Calculated properties

formula, symmetry, method, result, observed
AlN₃Ti₄ MAX phase, -, DFT-r2SCAN, ρ_calc 4.81 g/cm³; E_hull (compound itself excluded from the hull) -23 meV per atom; cohesive energy of the solid 6.23 eV atom⁻¹; D(E_F) 0.15 per eV per atom, density = 4.7 g/cm³ (413 MAX phase)
MgBeF4, Cmcm, r²SCAN+rVV10, ρ_calc 2.94 g/cm³; E_hull (compound itself excluded from the hull) 34 meV per atom; cohesive energy of the solid 5.19 eV atom⁻¹, -
Y3Si5, P-62m, DFT-r2SCAN, ρ_calc 4.26 g/cm³; E_hull (compound itself excluded from the hull) 19 meV per atom; cohesive energy of the solid 5.17 eV atom⁻¹; D(E_F) 0.34 per eV per atom, -
Cs₂KNi₃O₆, "P6/mmm, hexagonal", r²SCAN+U, ρ_calc 4.38 g/cm³; E_hull (compound itself excluded from the hull) 70 meV per atom, -
Cs₂MnO₃, "Cmce, orthorhombic", r²SCAN+U, ρ_calc 4.65 g/cm³; E_hull (compound itself excluded from the hull) 73 meV per atom, -
AsCo₇, "P6̄m2, hexagonal", DFT-r2SCAN, ρ_calc 9.13 g/cm³; E_hull (compound itself excluded from the hull) 124 meV per atom; cohesive energy of the solid 4.42 eV atom⁻¹; D(E_F) 0.82 per eV per atom, -
BSe, "R3̄m, rhombohedral", optB86b-vdW, ρ_calc 4.57 g/cm³; E_hull (compound itself excluded from the hull) 13 meV per atom, -
Al₄Be, "I4/m, tetragonal", DFT-r2SCAN, ρ_calc 2.66 g/cm³; E_hull (compound itself excluded from the hull) 123 meV per atom; cohesive energy of the solid 3.52 eV atom⁻¹; D(E_F) 0.35 per eV per atom, -
RbS₂Sb, "C2/c, monoclinic", r²SCAN+rVV10, ρ_calc 3.56 g/cm³; E_hull (compound itself excluded from the hull) 15 meV per atom; cohesive energy of the solid 3.30 eV atom⁻¹, -
BiCaMg₃Sb₂Te, "R3̄m, rhombohedral", optB86b-vdW, ρ_calc 4.74 g/cm³; E_hull (compound itself excluded from the hull) 35 meV per atom, -
BaNi2F6, P-31m, r²SCAN+U, ρ_calc 4.48 g/cm³; E_hull (compound itself excluded from the hull) 28 meV per atom, -
MnSe₂Zr, "P6̄m2, hexagonal", revTPSS, ρ_calc 6.50 g/cm³; D(E_F) 0.66 per eV per atom, -
BeCrP2O7, P21, r²SCAN+U, ρ_calc 3.00 g/cm³; E_hull (compound itself excluded from the hull) 71 meV per atom, -
Rh₂W, "Cmcm, orthorhombic", DFT-PBEsol, ρ_calc 15.31 g/cm³; E_hull (compound itself excluded from the hull) 48 meV per atom; D(E_F) 0.82 per eV per atom, -
Al₃SbTe₃, "Amm2, orthorhombic", r²SCAN+rVV10, ρ_calc 4.34 g/cm³; E_hull (compound itself excluded from the hull) 70 meV per atom; cohesive energy of the solid 3.45 eV atom⁻¹, -
BeCaSi, "P6₃/mmc, hexagonal", DFT-r2SCAN, ρ_calc 2.25 g/cm³; E_hull (compound itself excluded from the hull) 27 meV per atom; cohesive energy of the solid 3.91 eV atom⁻¹; D(E_F) 0.21 per eV per atom, -